Simulation summary

Calculations on Cr6AlSi (P4/mmm) with DFT-r2SCAN (remark: doubtful) yield a net moment of 0.62 μB/atom.
With WC, we obtain for Ta₄V₅ (P3̄m1, trigonal) a density of states within about 0.2 eV of the Fermi level of 1.623 states/eV per atom.
Calculations on RuCo₃Ag (R3m, rhombohedral) (pressurized to 2 GPa) with DFT-r2SCAN yield a change in volume of -1.095 %.
With MS2, we obtain for Ga₂BP₂As (I4̄m2, tetragonal) a mean electron mass of 0.36 m_e.
With DFT (LDA), we obtain for FeNi7 (P-6m2) (remark: without LO-TO splitting) a top optical phonon of 319 cm-1.
Calculations on V₅Cr₃ (P4/mmm, tetragonal) with DFT-r2SCAN yield an energy of formation of 0.03 eV/atom.
With DFT-PBEsol, we obtain for MoFe2AuN (P4/mmm) a net moment of 0.97 μB/atom.
Calculations on Co₃NiSe₄S₄ (C2/m, monoclinic) with DFT (LDA) (remark: doubtful: it includes the strain energy of another functional's geometry) yield an energy of formation of -0.46 eV/atom.